Calculated properties

4H-SiC, Cl_C–N_C center, 4H polytype, charge -1, spin 1/2, on the hexagonal site of C and the hexagonal site of C, about C1 symmetry, nucleus: Si with 3 C at 1.83 to 1.84 Å and 1 Cl at 2.43 Å, with the most spin by HSE06 (remark: the isotropic part lacks core polarization) → ²⁹Si isotropic hf coupling (Axx + Ayy + Azz)/3 -97.3 MHz, axial spin-dipolar term b of the ²⁹Si A-tensor (A∥ = a_iso + 2b) -40.6 MHz
c-Si, Au_Si–Crᵢ center, charge -1, spin 2, about Cs symmetry, nucleus: Si with 4 Si at 2.32 to 2.44 Å and 1 Cr at 2.49 Å, 2.49 Å from the atom with the most spin, mean of 2 alike by r2SCAN on HSE06 geometries (remark: sensitive to the k-mesh; the isotropic part lacks core polarization) → ²⁹Si isotropic hf coupling (Axx + Ayy + Azz)/3 7.83 MHz, axial spin-dipolar term b of the ²⁹Si A-tensor (A∥ = a_iso + 2b) 1.46 MHz